Calculated properties

According to r2SCAN, a Zn atom (with a share of the trapped electrons; neighbours O at 1.96, 2.09 and 2.34 Å; nearest metal Zn at 2.49 Å; 2.47 Å from the defect) at interstitial H (charge -1; as a hydroxyl; nearest metals Ga at 2.4 Å, Zn at 2.5 Å, Zn at 2.5 Å, Zn at 2.9 Å and Ga at 3.1 Å) in amorphous InGaZnO4 of low density (5.53 g/cm³) (remark: such values missed their lab check; a learned potential made the glass; it may ionize in a larger cell; metals trap two of the electrons, and in HSE06 such forms are almost never as stable as charge +1; includes a lasting rearrangement of the glass; the sign means little, as η is near 1) has a ⁶⁷Zn C_Q of 30.6 MHz and an EFG asymmetry parameter η of 0.96. According to r2SCAN, a Zn atom (bonded to 4 O; 3.31 Å from the defect) at an O vacancy (charge 0; the missing O was bonded to 1 In and 2 Ga; nearest metals Ga at 1.4 Å, In at 1.7 Å, Ga at 2.9 Å, Zn at 3.3 Å and Ga at 3.4 Å) in amorphous In-Ga-Zn-O (In:Ga:Zn = 1:2:1) (remark: such values missed their lab check; a learned potential made the glass) has a ⁶⁷Zn C_Q of -18.3 MHz and an EFG asymmetry parameter η of 0.74. At the HSE06 on r²SCAN geometries level, a Zn atom (bonded to 4 O; 2.32 Å from the defect) at interstitial H (charge +1; as a hydroxyl; nearest metals Zn at 2.3 Å, Zn at 2.5 Å, In at 2.7 Å, Zn at 2.7 Å and In at 2.9 Å) in a-In-Zn-O (cation ratio In:Zn = 1:1) (remark: such values missed their lab check; a learned potential made the glass; includes a lasting rearrangement of the glass) shows a ⁶⁷Zn C_Q of 24.8 MHz. At the HSE06 on r²SCAN geometries level, a Zn atom (with a share of the trapped electrons; neighbours O at 2.02, 2.05 and 2.12 Å; nearest metal Ga at 2.34 Å; 1.62 Å from the defect) at an O vacancy (charge 0; the missing O was bonded to 1 Ga and 2 Zn; nearest metals Ga at 1.5 Å, Zn at 1.6 Å, Zn at 2.6 Å, Ga at 2.9 Å and Zn at 3.7 Å) in amorphous In-Ga-Zn oxide (In:Ga:Zn = 1:3:6) (remark: such values missed their lab check; a learned potential made the glass; includes a lasting rearrangement of the glass) shows a ⁶⁷Zn C_Q of -24.7 MHz and an EFG asymmetry parameter η of 0.59. According to HSE06 on r²SCAN geometries, a Zn atom (bonded to 4 O; to 5 O without the defect; 2.70 Å from the defect) at an O vacancy holding two H (charge +2; as one H on metal and a hydroxyl; the missing O was bonded to 1 In and 3 Zn; nearest metals Zn at 1.9 Å, Zn at 1.9 Å, In at 2.4 Å, Zn at 2.5 Å and Zn at 3.0 Å) in a-In-Zn-O (cation ratio In:Zn = 1:3) (remark: such values missed their lab check; a learned potential made the glass) has a ⁶⁷Zn C_Q of 20.8 MHz. According to HSE06 on r²SCAN geometries, a Zn atom (bonded to 4 O; 3.39 Å from the defect) at interstitial H (charge -1; as H on metal; nearest metals Ga at 1.6 Å, Ga at 2.2 Å, Ga at 3.0 Å, Zn at 3.1 Å and Zn at 3.3 Å) in amorphous Ga-Zn oxide (Ga:Zn = 1:1) (remark: such values missed their lab check; a learned potential made the glass; usually not the lowest form at this charge) has a ⁶⁷Zn C_Q of -23.1 MHz. According to HSE06 on r²SCAN geometries, a Zn atom (bonded to 4 O; 2.89 Å from the defect) at interstitial H (charge -1; as a hydroxyl; nearest metals Ga at 2.4 Å, In at 2.6 Å, Zn at 2.9 Å, Ga at 3.1 Å and Ga at 3.3 Å) in amorphous In-Ga-Zn oxide (In:Ga:Zn = 1:1:2) (remark: such values missed their lab check; a learned potential made the glass; metals trap two of the electrons, and in HSE06 such forms are almost never as stable as charge +1; includes a lasting rearrangement of the glass) has a ⁶⁷Zn C_Q of 17.0 MHz. At the HSE06 on r²SCAN geometries level, a Zn atom (bonded to 4 O; 3.60 Å from the defect) at interstitial H (charge +1; as a hydroxyl; nearest metals Zn at 2.3 Å, Zn at 2.3 Å, In at 2.6 Å, In at 2.9 Å and In at 3.0 Å) in amorphous In-Ga-Zn-O (In:Ga:Zn = 3:1:2) (remark: such values missed their lab check; a learned potential made the glass) shows a ⁶⁷Zn C_Q of 23.0 MHz. At the r²SCAN with semicore states level, a Zn atom (bonded to 5 O at 2.00 to 2.24 Å) in amorphous In-Ga-Zn-O (In:Ga:Zn = 5:1:6) (non-defective cell, melt-quench realization 4) (remark: such values missed their lab check; a learned potential made the glass) shows a ⁶⁷Zn C_Q of 18.6 MHz. According to HSE06 on r²SCAN geometries, a Zn atom (bonded to 4 O at 1.94 to 1.99 Å) (the lower in coupling of 2 such) in amorphous In-Ga-Zn oxide (In:Ga:Zn = 1:1:4) (defect-free, quenched sample 3) (remark: such values missed their lab check; a learned potential made the glass; the sign means little, as η is near 1) has a ⁶⁷Zn C_Q of -12.3 MHz. At the LAK on r²SCAN geometries level, a Zn atom (bonded to 4 O; to 5 O without the defect; 2.75 Å from the defect) at interstitial H (charge +1; as a hydroxyl; nearest metals Zn at 2.3 Å, Zn at 2.4 Å, Zn at 2.8 Å, In at 2.9 Å and Zn at 2.9 Å) in amorphous In-Ga-Zn oxide (In:Ga:Zn = 4:2:3) (remark: such values missed their lab check; a learned potential made the glass) shows a ⁶⁷Zn C_Q of -22.7 MHz. At the LAK on r²SCAN geometries level, a Zn atom (bonded to 4 O; 3.86 Å from the defect) at an O vacancy holding one H (charge +1; as H on metal; the missing O was bonded to 4 In; nearest metals In at 2.0 Å, In at 2.2 Å, In at 2.8 Å, In at 3.0 Å and In at 3.6 Å) in a-In-Zn-O (cation ratio In:Zn = 5:1) (remark: such values missed their lab check; a learned potential made the glass) shows a ⁶⁷Zn C_Q of -17.8 MHz.